Simulation summary

- clean Ta(110), surface Ta atom (bonded to 10 Ta, and to 2 Si of the adsorbate; level with the adsorbate-free surface's top heavy atom) beside the adsorbed product of the step Si2H6 → SiH3* + SiH3*, 0.81 nm⁻² coverage: r2SCAN+rVV10 (remark: the product may have lower forms) shortest Ta-Ta bond distance 2.82 angstrom, maximum bond distance r_max(Ta–Ta) 3.32 angstrom, tantalum–silicon bond distance to the adsorbate 2.57 angstrom